DFT results

Compound, Space group, Functional, Result
TlNbO4, #13, HSE06, minimum optical phonon frequency ω_min at the Γ point (imaginary modes negative) 84.98 cm-1
In2AlBSb4, #38, r²SCAN, electronic DOS in a window of about ±0.2 eV centered on the Fermi energy 0.042 states/eV per atom